Computed values

| Crystal | Space group | Case | Functional | Remark | Surface energy σ [J m⁻²] |
|---|---|---|---|---|---|
| Co2NbMg(110) | Fm-3m, No. 225 | 10.6 Å film | LDA | doubtful: it includes the strain energy of another functional's geometry | 2.16 |
| Hf4AlP | I422 | (100) surface, 16.3 Å film | r²SCAN | - | 2.50 |
| BiCuYb(10-10) | P63mc, No. 186 | 11.9 Å film | MACE-MPA-0 (machine-learned potential) | - | 0.84 |
| Li2NiIn | F-43m | (110) surface, 8.7 Å film | PET-OMat-S (machine-learned potential) | - | 0.89 |
| Ga6P2As3Sb | Cm | (010) surface, 17.9 Å film | mBEEF | doubtful: it includes the strain energy of another functional's geometry | 0.59 |
| ordered AlP0.8Sb0.2(010) | Cm, No. 8 | 7.9 Å film | HSE06 | - | 0.83 |
| Hf5C4N | I4/m | (001) surface, 6.9 Å film | r²SCAN | - | 1.87 |
| Ag8Sb | I4/mmm | (100) surface, 4.3 Å film | HSE06 | doubtful: it includes the strain energy of another functional's geometry | 0.87 |
| USeTe(110) | Pnma, No. 62 | 3.7 Å film | r²SCAN | - | 0.40 |
| Mg2B | P-3m1 | (11-20) surface, 6.3 Å film | rVV10 | doubtful: it includes the strain energy of another functional's geometry | 1.17 |
| Au2RhY(100) | I4/mmm, No. 139 | 4.0 Å film | PBEsol | - | 1.54 |
| VHf3NbC5 | Imm2 | (010) surface, 6.7 Å film | PBEsol | - | 1.71 |